{"compound": "ScPtGa(010) slab", "space_group": "Pnma, #62", "system": "6.5-Å-thick slab", "method": "PET-MAD-S 1.6 (machine-learned potential)", "surface energy per unit area [J m⁻²]": 1.73}
{"compound": "CsRbAuCl(11-20) slab", "space_group": "R3m, #160", "system": "14.4-Å-thick slab", "method": "DFT-HSE06", "surface energy per unit area [J m⁻²]": 0.17}
{"compound": "Co₆Al₅Ge(010) slab", "space_group": "Cmmm, #65", "system": "18.0-Å-thick slab", "method": "PET-OMat-S (machine-learned potential)", "surface energy per unit area [J m⁻²]": 1.84}
{"compound": "CdZn₄O₅(100) slab", "space_group": "I-4, #82", "system": "3.7-Å-thick slab", "method": "HSE03", "remark": "doubtful: it includes the strain energy of another functional's geometry", "surface energy per unit area [J m⁻²]": 1.75}
{"compound": "In₅P₂As₃(100) slab", "space_group": "C2, #5", "system": "19.0-Å-thick slab", "method": "DFT-PBEsol", "surface energy per unit area [J m⁻²]": 0.82}
{"compound": "HfNbN₂(110) slab", "space_group": "Pbcm, #57", "system": "8.0-Å-thick slab", "method": "DFT-r2SCAN", "surface energy per unit area [J m⁻²]": 2.52}
{"compound": "Pt₆Ni₅Al(100) slab", "space_group": "C2/m, #12", "system": "12.9-Å-thick slab", "method": "BEEF-vdW", "remark": "doubtful: it includes the strain energy of another functional's geometry", "surface energy per unit area [J m⁻²]": 1.56}
{"compound": "LiTiSi₂O₆ pyroxene(110) slab", "system": "12.6-Å-thick slab", "method": "r²SCAN+D3(BJ)", "surface energy per unit area [J m⁻²]": 1.08}
{"compound": "BaPt2CuGa4", "space_group": "R-3m", "system": "(10-10) surface, 4.9 Å film", "method": "DFT-PBEsol", "surface energy per unit area [J m⁻²]": 0.94}
{"compound": "ZrGaSe(100) slab", "space_group": "P4/nmm, #129", "system": "7.3-Å-thick slab", "method": "DFT-r2SCAN", "surface energy per unit area [J m⁻²]": 1.37}
{"compound": "alpha-Mg₂C₃(001) slab", "system": "3.7-Å-thick slab", "method": "AM05", "remark": "doubtful: it includes the strain energy of another functional's geometry", "surface energy per unit area [J m⁻²]": 1.06}
{"compound": "LiCdInSe3", "space_group": "Cm", "system": "(010) surface, 8.4 Å film", "method": "vdW-DF-C09", "remark": "doubtful: it includes the strain energy of another functional's geometry", "surface energy per unit area [J m⁻²]": 0.51}
{"compound": "Y₂Al(001) slab", "space_group": "Pnma, #62", "system": "18.7-Å-thick slab", "method": "mBEEF", "remark": "doubtful: it includes the strain energy of another functional's geometry", "surface energy per unit area [J m⁻²]": 1.23}
{"compound": "La₅Ag₄Cu(110) slab", "space_group": "P4/mmm, #123", "system": "5.2-Å-thick slab", "method": "DFT-PBEsol", "surface energy per unit area [J m⁻²]": 0.85}
{"compound": "BeZnSe₂(100) slab", "space_group": "Pmn2₁, #31", "system": "9.5-Å-thick slab", "method": "DFT-HSE06", "surface energy per unit area [J m⁻²]": 0.39}
{"compound": "CuAsO₄(110) slab", "space_group": "I4₁md, #109", "system": "9.0-Å-thick slab", "method": "SevenNet-l3i5+D3(BJ) (machine-learned potential)", "surface energy per unit area [J m⁻²]": 0.72}
{"compound": "Ta5Mo3", "space_group": "P4/mmm", "system": "(110) surface, 11.4 Å film", "method": "BEEF-vdW", "remark": "doubtful: it includes the strain energy of another functional's geometry", "surface energy per unit area [J m⁻²]": 2.69}
{"compound": "WVO₄(100) slab", "space_group": "Pmn2₁, #31", "system": "5.6-Å-thick slab", "method": "PET-OMat-S (machine-learned potential)", "surface energy per unit area [J m⁻²]": 1.65}
{"compound": "ScTiGe₄(010) slab", "space_group": "Amm2, #38", "system": "3.7-Å-thick slab", "method": "DFT-r2SCAN", "surface energy per unit area [J m⁻²]": 1.31}
{"compound": "Au₂PdSn(100) slab", "space_group": "I-4m2, #119", "system": "4.1-Å-thick slab", "method": "DFT-PBEsol", "surface energy per unit area [J m⁻²]": 1.05}
{"compound": "Sr₂La₄Sn₃O₂(101) slab", "space_group": "I4/mmm, #139", "system": "9.7-Å-thick slab", "method": "MACE-MPA-0 (machine-learned potential)", "surface energy per unit area [J m⁻²]": 0.67}
{"compound": "Ga₂AlBAs₄(11-20) slab", "space_group": "R3m, #160", "system": "5.8-Å-thick slab", "method": "BEEF-vdW", "remark": "doubtful: it includes the strain energy of another functional's geometry", "surface energy per unit area [J m⁻²]": 0.55}
{"compound": "YHfNi₂Al₄(010) slab", "space_group": "Amm2, #38", "system": "6.1-Å-thick slab", "method": "DFT-r2SCAN", "surface energy per unit area [J m⁻²]": 1.93}
{"compound": "Zr₂NbIn(110) slab", "space_group": "P4/mmm, #123", "system": "12.4-Å-thick slab", "method": "r²SCAN+D3(BJ)", "surface energy per unit area [J m⁻²]": 2.01}
{"compound": "Rh₃CuGa₄(100) slab", "space_group": "I4/mmm, #139", "system": "10.1-Å-thick slab", "method": "DFT-HSE06", "remark": "doubtful: it includes the strain energy of another functional's geometry", "surface energy per unit area [J m⁻²]": 1.40}
{"compound": "Y₄Rh₂Au(10-11) slab", "space_group": "R-3m, #166", "system": "4.1-Å-thick slab", "method": "BEEF-vdW", "remark": "doubtful: it includes the strain energy of another functional's geometry", "surface energy per unit area [J m⁻²]": 1.07}
{"compound": "LiAgSO4", "space_group": "I-4", "system": "(100) surface, 5.1 Å film", "method": "DFT-PBEsol", "surface energy per unit area [J m⁻²]": 0.30}
{"compound": "Cu8Sn", "space_group": "I4/mmm", "system": "(100) surface, 7.8 Å film", "method": "SevenNet-l3i5 (machine-learned potential)", "surface energy per unit area [J m⁻²]": 1.50}
{"compound": "Sr₄CaO₅(001) slab", "space_group": "I4/m, #87", "system": "5.1-Å-thick slab", "method": "DFT-HSE06", "surface energy per unit area [J m⁻²]": 0.53}
{"compound": "chalcopyrite CuBSe2", "space_group": "I-42d", "system": "(110) surface, 7.4 Å film", "method": "r²SCAN+D3(BJ)-ATM", "surface energy per unit area [J m⁻²]": 0.43}
{"compound": "RhPt₂Zn₃(101) slab", "space_group": "P4/mmm, #123", "system": "11.4-Å-thick slab", "method": "vdW-DF3-opt2", "remark": "doubtful: it includes the strain energy of another functional's geometry", "surface energy per unit area [J m⁻²]": 2.02}
{"compound": "BaLa3", "space_group": "P4/mmm", "system": "(110) surface, 13.1 Å film", "method": "DFT-HSE06", "remark": "doubtful: it includes the strain energy of another functional's geometry", "surface energy per unit area [J m⁻²]": 0.53}